Simulation summary

Task: estimate the r2SCAN meta-GGA result for LuMn4Al8 [I4/mmm, no. 139] (under 8 GPa).
Answer: density of states N(E) averaged over approximately E_F ± 0.4 eV 0.508 states/eV per atom

Q: What does r2SCAN meta-GGA give for TaMoSn2S8 [Pmm2, no. 25] (biaxially strained by -0.5% in the (010) plane)?
A: The density of states N(E) averaged over approximately E_F ± 0.4 eV is 0.323 states/eV per atom.

Q: What does DFT (PBE) give for In2Al4N5Sb [P3m1, no. 156]?
A: The density of states N(E) averaged over approximately E_F ± 0.4 eV is 0.113 states/eV per atom.

Task: estimate the DFT-LDA result for NbWMo2Te8 [P-6m2, no. 187].
Answer: density of states N(E) averaged over approximately E_F ± 0.4 eV 0.280 states/eV per atom